First-principles data

Formula & Symmetry & Case & Theory & Remark & Result \\
\hline
InGaZnO$_{4}$ in a low-density amorphous state at 5.53 g/cm³ & - & Zn atom (neighbours O at 1.93, 1.99, 2.02 and 2.14 Å; nearest metal Zn at 2.71 Å; 3.87 Å from the defect) at an O vacancy holding one H (charge 0; as H on metal; the missing O was bonded to 2 In and 1 Ga; nearest metals Ga at 1.7 Å, In at 2.6 Å, Ga at 2.9 Å, Zn at 3.2 Å and Ga at 3.5 Å) & LAK on r²SCAN geometries & not checked against measurements; a learned potential made the glass; it may ionize in a larger cell; the isotropic part lacks core polarization; this form is never the stable one in HSE06 & ⁶⁷Zn Fermi contact coupling constant 21.2 MHz; smallest-magnitude principal component of the zinc-67 hyperfine interaction 19.9 MHz; principal ⁶⁷Zn hyperfine coupling constant of intermediate magnitude 20.9 MHz; zinc-67 principal hyperfine parameter A of largest magnitude 22.7 MHz \\
alpha-quartz O$_{2}$Si & P3$_{2}$21 & As$_\text{Si}$–v$_\text{O}$ pair, net spin 1 μB at charge +2 and 0 μB at charge +1, in a metastable form at charge +2 & DD-r²SCAN & such values missed their lab check & vertical emission energy for recombination of a conduction band electron with the defect in charge state +2 6.75 eV; vertical electron photoionization energy of the defect in charge state +1 9.91 eV; classical (Franck-Condon) emission energy for radiative hole capture at charge +1 0.67 eV; E$_{opt}$ (vertical), hole photoionization to the valence band from charge +2 3.83 eV \\